At the r²SCAN level, a vanadium dopant on a Ga site in zinc blende AsGa (space group F$\bar{4}$3m) (charge q = 0, 2S = 2) shows a V off-site displacement Δr of 0.00 Å.